Calculations on a surface Al atom (bonded to 3 O, and to Cl of the adsorbate; 0.2 Å below the adsorbate-free surface's top heavy atom) beside reacted HfCl4 (split into Cl3Hf (on Al and O) and Cl (on Al)) on bare a-Al$_2$O$_3$ (surface coverage 0.90 nm⁻²) with HSE06 ΔSCF on r²SCAN+rVV10 geometries (remark: its lab check passed, but had no case like this; one small patch, and a learned potential made the glass; other products may be lower) yield a core-level Al 2p3/2 binding-energy shift (relative to the substrate's own line) of 0.58 eV.